Relaxed structures from a DFT study of W substituting for Si at the Σ5 (310)[001] symmetric tilt grain boundary in fluorite NiSi2

They can include metastable forms and reference structures, such as a clean host or a free molecule. Learned potentials proposed many of the starting structures, and made any amorphous part.

A slab (56 Ni and 112 Si atoms), relaxed in r2SCAN with the first 26 atoms held:
168
Lattice="5.3861 8.5162 0 -5.3861 8.5162 0 0 0 37.64" pbc="T T F"
Ni -0.23 6.217 18.13
Ni -0.23 14.733 18.13
Si -4.056 10.479 18.212
Si 1.33 10.479 18.212
Si -1.439 10.577 18.234
Si 3.947 10.577 18.234
Si -1.525 4.531 19.101
Si -1.525 13.046 19.101
Si 1.354 4.805 19.171
Ni -2.628 8.946 19.198
Ni 2.758 8.946 19.198
Si 1.354 13.321 19.171
Ni -4.043 7.02 19.839
Si -1.496 6.996 19.829
Ni 1.343 7.019 19.839
Si 3.89 6.996 19.829
Si 0.082 2.97 19.974
Si 0.082 11.487 19.974
Ni -2.606 5.163 21.07
Ni 2.78 5.162 21.07
Si -3.947 8.991 21.174
Si 1.439 8.991 21.174
Si -1.452 9.127 21.224
Si 3.934 9.127 21.224
Ni 0.034 2.175 22.011
Ni 0.034 10.691 22.011
Si 2.559 4.389 6.522
Si 1.371 2.497 7.23
Si -1.645 11.008 7.228
Si -1.594 2.768 7.379
Si 1.323 11.287 7.386
Si -1.628 5.093 8.082
Si 2.551 6.081 8.129
Si 1.364 13.609 8.089
Ni -0.121 1.12 8.154
Ni -0.153 9.641 8.159
Si 1.1 7.846 8.873
Si 4.011 7.84 8.874
Si -4.053 7.969 8.855
Si -1.603 7.968 8.852
Ni -2.824 12.305 8.96
Ni 2.566 11.96 9.3
Si 1.219 2.034 9.772
Ni -0.349 6.206 9.753
Si 1.183 10.335 9.838
Si 3.938 10.329 9.839
Si -1.488 10.549 9.78
Ni 0.088 14.722 9.753
Si 1.127 4.544 10.546
Si -1.391 13.062 10.548
Ni 2.554 8.634 10.642
Si -1.477 4.483 10.704
Ni -2.835 8.903 10.722
Si 1.214 12.994 10.701
Si 1.13 6.996 11.384
Si 3.984 6.995 11.377
Si -4.135 7.13 11.45
Si -1.529 7.129 11.441
Ni -0.133 2.775 11.537
Ni -0.124 11.293 11.54
Ni 2.56 5.361 12.28
Si 1.234 9.576 12.326
Si 3.884 9.582 12.31
Ni -2.829 5.432 12.38
Si -4.181 9.638 12.389
Si -1.475 9.645 12.37
Si 1.236 3.667 13.144
Si -1.497 12.183 13.142
Si -1.485 3.684 13.163
Ni -0.144 7.905 13.151
Si 1.225 12.2 13.168
Ni -0.157 16.419 13.153
Si 1.227 6.238 13.988
Si 3.87 6.235 13.996
Si -1.489 6.256 14.044
Ni 2.573 10.496 14.016
Si 1.199 14.773 14.039
Ni -2.815 10.493 14.07
Ni -0.117 4.535 14.811
Ni -0.151 13.051 14.813
Si -4.192 8.793 14.862
Si -1.463 8.792 14.879
Si 1.204 8.796 14.852
Si 3.915 8.794 14.87
Si -1.457 2.848 15.693
Si 1.215 2.861 15.713
Ni -2.863 7.139 15.735
Ni 2.523 7.13 15.714
Si -1.461 11.371 15.714
Si 1.213 11.371 15.691
Ni -0.101 1.145 16.544
Si -1.495 5.406 16.485
Si 1.186 5.407 16.525
Ni -0.091 9.661 16.542
Si -1.506 13.924 16.488
Si 1.177 13.922 16.522
Ni -2.832 12.258 17.346
Ni 2.556 12.254 17.324
Si -1.474 7.995 17.395
Si 3.909 7.991 17.386
Si -4.136 7.94 17.605
Si 1.253 7.936 17.598
Si -4.004 6.657 22.083
Si 1.383 6.657 22.083
Si -1.302 6.675 22.176
Si 4.083 6.675 22.177
Si -1.335 3.993 22.71
Si 1.429 3.998 22.71
Si -1.335 12.509 22.71
Si 1.428 12.514 22.71
Ni -2.646 8.307 23.073
Ni 2.74 8.309 23.073
Ni 0.049 5.704 23.704
Si -4.003 10.021 23.745
Si 1.383 10.022 23.745
Ni 0.049 14.22 23.705
Si -1.297 10.025 23.768
Si 4.09 10.026 23.768
Si -4.014 7.401 24.64
Si 1.372 7.401 24.64
Ni -2.652 11.72 24.56
Ni 2.735 11.721 24.56
Si -1.279 7.414 24.668
Si 4.107 7.414 24.668
Ni 0.054 0.624 25.442
Si -1.29 4.853 25.393
Si 1.382 4.851 25.398
Ni 0.054 9.14 25.442
Si -1.29 13.369 25.393
Si 1.382 13.367 25.398
Si -1.314 2.315 26.279
Si 1.407 2.316 26.28
Ni -2.649 6.517 26.29
Ni 2.736 6.517 26.289
Si -1.314 10.831 26.279
Si 1.407 10.832 26.279
Ni 0.044 3.99 27.087
Si -3.963 8.266 27.103
Si -1.329 8.267 27.103
Si 1.423 8.266 27.102
Si 4.057 8.266 27.103
Ni 0.044 12.506 27.087
Ni -2.643 9.942 27.924
Ni 2.743 9.942 27.923
Si -1.293 5.67 27.983
Si 1.382 5.67 27.982
Si -1.294 14.186 27.982
Si 1.382 14.186 27.982
Ni 0.044 7.411 28.637
Ni 0.044 15.927 28.637
Si -1.334 3.156 28.884
Si 1.425 3.154 28.878
Si -1.334 11.672 28.884
Si 1.426 11.67 28.878
Ni -2.65 4.891 29.619
Ni 2.736 4.891 29.619
Si -3.997 9.033 29.714
Si -1.296 9.035 29.72
Si 1.389 9.033 29.714
Si 4.09 9.035 29.72
Ni 0.048 2.182 30.316
Ni 0.048 10.698 30.316
Si -1.157 6.488 30.467
Si 1.246 6.486 30.468
Si -1.157 15.005 30.467
Si 1.247 15.002 30.468
Ni -2.649 7.997 31.139
Ni 2.737 7.997 31.139

A slab (56 Ni, 111 Si and 1 W atoms), relaxed in r2SCAN with the first 26 atoms held:
168
Lattice="5.3861 8.5162 0 -5.3861 8.5162 0 0 0 37.64" pbc="T T F"
Ni -0.23 6.217 18.13
Ni -0.23 14.733 18.13
Si -4.056 10.479 18.212
Si 1.33 10.479 18.212
Si -1.439 10.577 18.234
Si 3.947 10.577 18.234
Si -1.525 4.531 19.101
Si -1.525 13.046 19.101
Si 1.354 4.805 19.171
Ni -2.628 8.946 19.198
Ni 2.758 8.946 19.198
Si 1.354 13.321 19.171
Ni -4.043 7.02 19.839
Si -1.496 6.996 19.829
Ni 1.343 7.019 19.839
Si 3.89 6.996 19.829
Si 0.082 2.97 19.974
Si 0.082 11.487 19.974
Ni -2.606 5.163 21.07
Ni 2.78 5.162 21.07
Si -3.947 8.991 21.174
Si 1.439 8.991 21.174
Si -1.452 9.127 21.224
Si 3.934 9.127 21.224
Ni 0.034 2.175 22.011
Ni 0.034 10.691 22.011
Si 2.519 4.294 6.488
Si 1.204 2.526 7.22
Si -2.801 4.889 7.214
Si 1.166 11.515 7.404
Si -0.995 3.408 7.613
Si -1.047 11.854 7.691
Ni -0.193 1.115 8.129
Si 0.872 4.964 8.073
Ni -0.047 9.694 8.133
Si -4.371 7.902 8.748
Si -1.352 7.978 8.682
Si 3.78 7.932 8.894
Si 1.339 7.979 8.875
Ni -2.865 12.068 8.998
Ni 2.644 12.048 9.156
W -2.823 6.227 9.609
Ni 0.013 6.274 9.745
Si -1.475 10.388 9.747
Si -4.184 10.38 9.777
Si 1.237 10.435 9.817
Si 3.935 10.377 9.831
Ni -0.24 14.773 9.845
Si 1.061 12.946 10.535
Si -1.307 4.462 10.6
Si 1.247 4.497 10.612
Si -1.5 13.015 10.569
Ni -2.826 8.776 10.673
Ni 2.554 8.795 10.8
Si -1.381 7.122 11.446
Ni -0.06 2.77 11.531
Si -4.248 7.114 11.489
Si 1.231 7.074 11.459
Si 3.87 7.064 11.467
Ni -0.178 11.281 11.517
Ni -2.814 5.413 12.308
Si -1.491 9.6 12.333
Ni 2.548 5.364 12.354
Si -4.143 9.591 12.351
Si 1.197 9.648 12.385
Si 3.918 9.661 12.372
Si -1.483 3.69 13.118
Si -1.49 12.184 13.147
Si 1.222 12.215 13.106
Si 1.245 3.658 13.182
Ni -0.132 7.921 13.19
Ni -0.166 16.452 13.189
Si -1.503 6.245 14.014
Si 1.209 6.24 14.021
Si 3.882 6.244 14.022
Ni -2.803 10.478 14.044
Ni 2.566 10.535 14.048
Si 1.221 14.766 13.997
Ni -0.142 4.528 14.808
Ni -0.127 13.055 14.797
Si -4.181 8.794 14.875
Si -1.464 8.789 14.889
Si 1.216 8.818 14.871
Si 3.902 8.818 14.888
Si -1.461 2.861 15.712
Si 1.213 2.855 15.696
Ni -2.861 7.126 15.725
Ni 2.524 7.138 15.72
Si -1.449 11.37 15.694
Si 1.21 11.389 15.705
Ni -0.099 1.15 16.547
Si -1.503 5.403 16.489
Si 1.182 5.407 16.521
Ni -0.092 9.667 16.548
Si -1.497 13.925 16.48
Si 1.182 13.919 16.523
Ni -2.828 12.255 17.326
Ni 2.552 12.255 17.344
Si -1.474 7.995 17.391
Si 3.911 7.993 17.394
Si -4.136 7.937 17.599
Si 1.25 7.937 17.603
Si -4.002 6.657 22.082
Si 1.383 6.657 22.083
Si -1.303 6.675 22.177
Si 4.083 6.675 22.176
Si -1.335 3.992 22.709
Si 1.429 3.997 22.71
Si -1.335 12.508 22.71
Si 1.429 12.513 22.71
Ni -2.645 8.308 23.074
Ni 2.74 8.307 23.073
Ni 0.05 5.703 23.704
Si -4.003 10.021 23.745
Si 1.383 10.021 23.745
Ni 0.05 14.22 23.704
Si -1.296 10.025 23.768
Si 4.09 10.025 23.768
Si -4.014 7.4 24.64
Si 1.373 7.4 24.64
Ni -2.651 11.72 24.56
Ni 2.735 11.72 24.56
Si -1.278 7.413 24.668
Si 4.108 7.413 24.668
Ni 0.054 0.623 25.442
Si -1.29 4.852 25.392
Si 1.382 4.85 25.398
Ni 0.054 9.139 25.442
Si -1.29 13.368 25.392
Si 1.382 13.366 25.397
Si -1.313 2.314 26.279
Si 1.408 2.315 26.28
Ni -2.649 6.516 26.29
Ni 2.737 6.516 26.29
Si -1.313 10.83 26.28
Si 1.408 10.831 26.279
Ni 0.044 3.989 27.087
Si -3.963 8.265 27.103
Si -1.329 8.265 27.103
Si 1.424 8.265 27.103
Si 4.057 8.265 27.103
Ni 0.044 12.505 27.086
Ni -2.643 9.941 27.924
Ni 2.743 9.941 27.924
Si -1.293 5.669 27.983
Si 1.383 5.669 27.982
Si -1.293 14.185 27.982
Si 1.383 14.185 27.982
Ni 0.045 7.41 28.637
Ni 0.045 15.926 28.638
Si -1.333 3.155 28.884
Si 1.426 3.152 28.878
Si -1.333 11.671 28.884
Si 1.426 11.669 28.878
Ni -2.649 4.89 29.619
Ni 2.737 4.889 29.619
Si -3.996 9.032 29.714
Si -1.296 9.034 29.721
Si 1.389 9.033 29.714
Si 4.09 9.034 29.72
Ni 0.049 2.181 30.316
Ni 0.049 10.697 30.315
Si -1.156 6.487 30.467
Si 1.248 6.485 30.468
Si -1.157 15.004 30.467
Si 1.246 15.001 30.468
Ni -2.648 7.995 31.139
Ni 2.738 7.997 31.139

A slab (56 Ni, 111 Si and 1 W atoms), relaxed in r2SCAN with the first 26 atoms held:
168
Lattice="5.3861 8.5162 0 -5.3861 8.5162 0 0 0 37.64" pbc="T T F"
Ni -0.23 6.217 18.13
Ni -0.23 14.733 18.13
Si -4.056 10.479 18.212
Si 1.33 10.479 18.212
Si -1.439 10.577 18.234
Si 3.947 10.577 18.234
Si -1.525 4.531 19.101
Si -1.525 13.046 19.101
Si 1.354 4.805 19.171
Ni -2.628 8.946 19.198
Ni 2.758 8.946 19.198
Si 1.354 13.321 19.171
Ni -4.043 7.02 19.839
Si -1.496 6.996 19.829
Ni 1.343 7.019 19.839
Si 3.89 6.996 19.829
Si 0.082 2.97 19.974
Si 0.082 11.487 19.974
Ni -2.606 5.163 21.07
Ni 2.78 5.162 21.07
Si -3.947 8.991 21.174
Si 1.439 8.991 21.174
Si -1.452 9.127 21.224
Si 3.934 9.127 21.224
Ni 0.034 2.175 22.011
Ni 0.034 10.691 22.011
Si 2.565 12.783 6.517
Si 1.655 2.716 7.006
Si 1.15 11.1 7.307
Si -1.374 11.375 7.292
Si -0.906 3.468 7.758
Si 1.066 4.845 7.891
Si -1.191 13.662 7.995
Ni 0.156 1.392 8.076
Ni -0.189 9.582 8.14
Si 1.298 14.007 8.13
Si -4.06 7.983 8.782
Si 1.162 8.007 8.824
Si -1.589 7.89 8.892
Ni 2.493 12.155 8.987
Ni -2.759 12.006 9.116
W 2.48 6.129 9.556
Si 3.924 10.36 9.674
Ni -0.221 6.234 9.816
Si -1.456 10.343 9.838
Si 1.219 10.434 9.767
Ni -0.072 14.679 9.827
Si -4.134 10.417 9.89
Si 1.092 4.418 10.611
Si -1.509 4.486 10.572
Si 1.227 13.003 10.645
Ni 2.523 8.781 10.668
Si -1.37 12.924 10.668
Ni -2.847 8.728 10.755
Si 3.975 7.151 11.407
Ni -0.174 2.771 11.51
Si -4.189 7.048 11.47
Si -1.507 7.028 11.458
Si 1.123 7.128 11.5
Ni -0.089 11.256 11.528
Ni 2.563 5.411 12.296
Si 3.883 9.606 12.298
Ni -2.842 5.349 12.363
Si -4.19 9.625 12.369
Si -1.491 9.617 12.361
Si 1.232 9.579 12.366
Si 1.214 3.689 13.129
Si -1.49 12.196 13.139
Si -1.492 3.657 13.151
Ni -0.185 7.92 13.204
Si 1.229 12.161 13.178
Ni -0.145 16.447 13.185
Si -1.515 6.231 14.031
Si 1.21 6.244 14.002
Si 3.88 6.251 13.993
Ni -2.826 10.523 14.037
Ni 2.581 10.474 14.039
Si 1.204 14.764 14.024
Ni -0.131 4.53 14.806
Ni -0.145 13.049 14.805
Si -4.182 8.812 14.872
Si -1.491 8.815 14.895
Si 1.2 8.79 14.873
Si 3.92 8.79 14.889
Si -1.455 2.846 15.697
Si 1.21 2.863 15.707
Ni -2.868 7.138 15.729
Ni 2.526 7.122 15.717
Si -1.465 11.373 15.708
Si 1.211 11.372 15.696
Si -1.501 5.408 16.484
Si 1.182 5.401 16.524
Ni -0.099 9.669 16.546
Si -1.502 13.92 16.486
Si 1.176 13.921 16.52
Ni -0.094 1.148 16.554
Ni -2.832 12.253 17.341
Ni 2.555 12.255 17.325
Si -1.478 7.993 17.395
Si 3.909 7.991 17.389
Si -4.137 7.938 17.607
Si 1.249 7.937 17.597
Si -4.002 6.658 22.083
Si 1.385 6.658 22.083
Si -1.303 6.676 22.176
Si 4.082 6.676 22.177
Si -1.334 3.993 22.711
Si 1.429 3.998 22.711
Si -1.334 12.509 22.71
Si 1.429 12.514 22.71
Ni -2.645 8.309 23.073
Ni 2.741 8.309 23.074
Ni 0.05 5.705 23.704
Si -4.002 10.024 23.745
Si 1.384 10.024 23.745
Ni 0.05 14.221 23.704
Si -1.296 10.028 23.769
Si 4.09 10.027 23.769
Si -4.013 7.402 24.64
Si 1.373 7.403 24.641
Ni -2.65 11.723 24.561
Ni 2.736 11.723 24.561
Si -1.277 7.416 24.668
Si 4.109 7.416 24.668
Ni 0.056 0.626 25.442
Si -1.289 4.855 25.393
Si 1.383 4.853 25.398
Ni 0.055 9.143 25.442
Si -1.289 13.371 25.393
Si 1.383 13.369 25.398
Si -1.312 2.317 26.279
Si 1.409 2.318 26.28
Ni -2.648 6.52 26.29
Ni 2.738 6.52 26.29
Si -1.312 10.834 26.28
Si 1.408 10.834 26.28
Ni 0.045 3.993 27.087
Si -3.961 8.269 27.103
Si -1.328 8.269 27.104
Si 1.425 8.269 27.103
Si 4.059 8.269 27.103
Ni 0.045 12.509 27.087
Ni -2.642 9.945 27.924
Ni 2.745 9.945 27.923
Si -1.292 5.673 27.983
Si 1.384 5.672 27.983
Si -1.292 14.189 27.983
Si 1.384 14.189 27.983
Ni 0.046 7.414 28.638
Ni 0.046 15.93 28.638
Si -1.332 3.159 28.884
Si 1.427 3.156 28.878
Si -1.332 11.675 28.884
Si 1.427 11.673 28.878
Ni -2.648 4.894 29.619
Ni 2.738 4.893 29.619
Si -3.995 9.036 29.715
Si -1.295 9.038 29.721
Si 1.391 9.037 29.714
Si 4.092 9.038 29.72
Ni 0.05 2.185 30.316
Ni 0.05 10.701 30.316
Si -1.155 6.491 30.468
Si 1.249 6.49 30.469
Si -1.156 15.007 30.468
Si 1.248 15.005 30.469
Ni -2.647 7.999 31.139
Ni 2.739 8.002 31.139

A slab (56 Ni, 111 Si and 1 W atoms), relaxed in r2SCAN with the first 26 atoms held:
168
Lattice="5.3861 8.5162 0 -5.3861 8.5162 0 0 0 37.64" pbc="T T F"
Ni -0.23 6.217 18.13
Ni -0.23 14.733 18.13
Si -4.056 10.479 18.212
Si 1.33 10.479 18.212
Si -1.439 10.577 18.234
Si 3.947 10.577 18.234
Si -1.525 4.531 19.101
Si -1.525 13.046 19.101
Si 1.354 4.805 19.171
Ni -2.628 8.946 19.198
Ni 2.758 8.946 19.198
Si 1.354 13.321 19.171
Ni -4.043 7.02 19.839
Si -1.496 6.996 19.829
Ni 1.343 7.019 19.839
Si 3.89 6.996 19.829
Si 0.082 2.97 19.974
Si 0.082 11.487 19.974
Ni -2.606 5.163 21.07
Ni 2.78 5.162 21.07
Si -3.947 8.991 21.174
Si 1.439 8.991 21.174
Si -1.452 9.127 21.224
Si 3.934 9.127 21.224
Ni 0.034 2.175 22.011
Ni 0.034 10.691 22.011
Si 1.691 3.779 6.764
Si 3.563 10.894 7.308
Si -1.594 11.053 7.388
Si 1.173 11.268 7.381
Si -1.814 5.394 8.036
Si 1.178 13.614 8.051
Ni -0.307 0.916 8.221
Si 1.601 5.553 8.206
Ni -0.175 9.521 8.187
W -0.136 3.645 8.67
Si -1.648 7.839 8.79
Si 1.295 7.864 8.795
Si 3.747 7.769 8.874
Si -4.094 7.903 8.864
Ni -2.747 12.13 9.032
Ni 2.526 12.017 9.194
Si -4.108 10.305 9.64
Ni -0.063 14.701 9.733
Ni -0.167 6.177 9.778
Si 3.816 10.279 9.847
Si -1.465 10.442 9.841
Si 1.154 10.363 9.848
Si 1.298 4.545 10.637
Si -1.419 13.035 10.589
Si -1.526 4.513 10.687
Ni 2.484 8.668 10.734
Ni -2.788 8.77 10.73
Si 1.181 13.009 10.669
Ni -0.113 2.778 11.424
Si 3.943 7.019 11.397
Si -4.187 7.082 11.419
Si -1.465 7.065 11.448
Si 1.142 7.013 11.473
Ni -0.126 11.302 11.557
Ni 2.579 5.379 12.344
Si -4.167 9.628 12.327
Si 3.896 9.611 12.311
Ni -2.841 5.413 12.352
Si -1.481 9.623 12.371
Si 1.204 9.597 12.377
Si 1.228 3.65 13.121
Si -1.469 3.667 13.113
Ni -0.152 16.444 13.144
Ni -0.16 7.907 13.199
Si -1.489 12.186 13.157
Si 1.235 12.196 13.17
Si -1.511 6.248 14.041
Si 1.22 6.244 14.018
Si 3.892 6.26 14.022
Ni -2.827 10.499 14.047
Ni 2.594 10.504 14.024
Si 1.202 14.782 14.024
Ni -0.131 4.522 14.782
Ni -0.135 13.06 14.811
Si -4.189 8.799 14.856
Si -1.481 8.798 14.89
Si 1.212 8.804 14.865
Si 3.921 8.799 14.877
Si -1.452 2.848 15.704
Si 1.209 2.858 15.707
Ni -2.871 7.137 15.736
Ni 2.527 7.137 15.726
Si -1.462 11.375 15.699
Si 1.223 11.379 15.691
Ni -0.096 1.143 16.547
Si -1.498 5.403 16.479
Si 1.182 5.403 16.514
Ni -0.093 9.674 16.538
Si -1.502 13.925 16.489
Si 1.182 13.922 16.531
Ni -2.833 12.257 17.336
Ni 2.558 12.254 17.333
Si -1.473 7.998 17.393
Si 3.912 7.993 17.394
Si -4.138 7.939 17.607
Si 1.251 7.94 17.6
Si -4.003 6.657 22.083
Si 1.383 6.656 22.082
Si -1.303 6.675 22.176
Si 4.083 6.674 22.176
Si -1.335 3.992 22.71
Si 1.429 3.997 22.71
Si -1.335 12.508 22.711
Si 1.429 12.514 22.71
Ni -2.646 8.307 23.073
Ni 2.74 8.307 23.073
Ni 0.05 5.703 23.704
Si -4.003 10.022 23.745
Si 1.383 10.021 23.745
Ni 0.05 14.22 23.705
Si -1.296 10.025 23.768
Si 4.09 10.025 23.768
Si -4.013 7.401 24.64
Si 1.373 7.4 24.641
Ni -2.651 11.72 24.561
Ni 2.735 11.72 24.56
Si -1.278 7.414 24.668
Si 4.108 7.414 24.668
Ni 0.054 0.624 25.442
Si -1.29 4.852 25.392
Si 1.382 4.851 25.398
Ni 0.055 9.14 25.442
Si -1.29 13.369 25.393
Si 1.383 13.367 25.398
Si -1.313 2.315 26.279
Si 1.408 2.315 26.28
Ni -2.649 6.517 26.29
Ni 2.737 6.517 26.29
Si -1.313 10.831 26.28
Si 1.408 10.831 26.28
Ni 0.044 3.99 27.086
Si -3.963 8.265 27.103
Si -1.329 8.266 27.103
Si 1.424 8.266 27.103
Si 4.058 8.266 27.103
Ni 0.045 12.506 27.086
Ni -2.643 9.941 27.924
Ni 2.744 9.941 27.924
Si -1.293 5.67 27.983
Si 1.383 5.669 27.982
Si -1.293 14.186 27.982
Si 1.383 14.185 27.982
Ni 0.045 7.41 28.638
Ni 0.045 15.926 28.638
Si -1.333 3.156 28.884
Si 1.426 3.153 28.878
Si -1.333 11.671 28.884
Si 1.426 11.669 28.878
Ni -2.649 4.89 29.619
Ni 2.737 4.89 29.618
Si -3.996 9.033 29.714
Si -1.296 9.034 29.72
Si 1.39 9.033 29.714
Si 4.09 9.035 29.72
Ni 0.049 2.182 30.316
Ni 0.049 10.698 30.315
Si -1.156 6.488 30.467
Si 1.248 6.486 30.468
Si -1.157 15.004 30.467
Si 1.246 15.002 30.468
Ni -2.648 7.996 31.139
Ni 2.738 7.998 31.139
